Computed values

isolated Ar⁰–I⁰ atom pair, energetically lowest electronic state obtained
functional: scalar-relativistic r2SCAN
highest occupied orbital energy (2 Å apart): -3.94 eV
highest occupied orbital energy (2.2 Å apart): -5.15 eV
highest occupied orbital energy (2.4 Å apart): -6.15 eV
highest occupied orbital energy (2.6 Å apart): -6.63 eV
highest occupied orbital energy (2.8 Å apart): -6.73 eV
highest occupied orbital energy (3 Å apart): -6.81 eV

rock salt TaC [Fm-3m, No. 225], B hopping between interstitial positions, path: the lowest for long-range travel
functional: RPBE
remark: not checked against measurements
migration barrier: 1.28 eV

bare Cu(111) slab, bis(cyclopentadienyl)ruthenium adsorbed on a full inhibitor layer of 3-hexyne (bound by hexyne → C6H9* + ½ H2; 2.7 per nm²), less one molecule per cell,, 1.48 nm² supercell
functional: transition-state theory on rev-vdW-DF2//r2SCAN+rVV10
remark: not checked against measurements; with estimated vibrations
Arrhenius activation energy of molecular desorption (250 °C): 0.62 eV
log10 of the rate constant of molecular desorption in s⁻¹ (150 °C): 8.8
log10 of the rate constant of molecular desorption in s⁻¹ (250 °C): 10.3
log10 of the rate constant of molecular desorption in s⁻¹ (350 °C): 11.2

W(110) with a terrace F coverage of 3.5 nm⁻², etch step *WOF + *F → WOF2(g) (the W is an adatom, and takes F from the terrace), 1.13 nm² surface cell
functional: transition-state theory on RPBE//r2SCAN+rVV10
remark: not checked against measurements; the products lie above the transition state
log10 of the rate constant of crossing the barrier in s⁻¹ (25 °C): 4.3
log10 of the rate constant of crossing the barrier in s⁻¹ (250 °C): 8.0
log10 of the rate constant of crossing the barrier in s⁻¹ (600 °C): 9.9